{"compound": "OH-terminated α-cristobalite SiO2(101) with 4.9 single Si-OH groups per nm²", "system": "loss peak (mostly the O-H stretch of weakly hydrogen-bonded OH bonded to Si; the higher in wavenumber of 2 such) in the infrared difference spectrum (after less before, reacting groups only, field normal to the surface, 20 cm-1 line width) of the step O-SiMe3* + HfCl4 → O-HfCl3* + SiMe3Cl (earlier: SiMe3(NMe2) binds at O-H and loses NMe2 as HNMe2), 1.6 nm² supercell", "method": "r2SCAN+rVV10", "remark": "not checked against measurements; the product may have lower forms", "infrared intensity lost (per cell, as that of one line of the same height) [km/mol]": 1.1}